| Formula | Symmetry | System | Method | Result |
|---|---|---|---|---|
| bare Ir(111) slab | - | C atom (bonded to N and 3 C) of intact adsorbed Ta(NtBu)(NEt2)3, areal coverage of 0.63 per square nanometer | r²SCAN+rVV10 | C–N bond length 1.50 Å; lower end of the C–C bond-length range 1.53 Å; maximum bond distance r_max(C–C) 1.54 Å; height above the topmost non-hydrogen atom of the adsorbate-free surface 3.3 Å |
| h-BN | P63/mmc | C on B's site next to a vacancy of B, at the measured lattice, charge 0, Cs symmetry | GGA-PBEsol | shortest C–N bond length at the defect 1.311 Å |